First-principles data

With DFT (r2SCAN), we obtain for the 119Sn nuclear gamma resonance (NGR) spectrum of BiSn<sub>3</sub>Rh<sub>4</sub>Ba<sub>2</sub> (#115) a site-averaged isomer shift δ<sub>IS</sub> (CaSnO<sub>3</sub> or SnO<sub>2</sub> reference) of 1.85 mm/s.
With DFT (r2SCAN), we obtain for the 119Sn nuclear gamma resonance (NGR) spectrum of Sn<sub>6</sub>YCa (#123) a site-averaged isomer shift δ<sub>IS</sub> (CaSnO<sub>3</sub> or SnO<sub>2</sub> reference) of 2.53 mm/s.